Computed values

A neutral Zn-on-Sn antisite in Cu2ZnSnO4 (C2/m) (32-atom cell) was studied in r2SCAN meta-GGA, where its average outward breathing displacement of the defect's nearest neighbours equals 0.056 angstrom and its maximum host-atom displacement Δr_max equals 0.081 angstrom.